| Formula | Symmetry | Method | Softest optical mode frequency at q = 0 (negative if unstable) [1/cm] |
|---|---|---|---|
| Zr₅Ti₄Ir₄ | I4/m | GGA-PBEsol | 61.71 |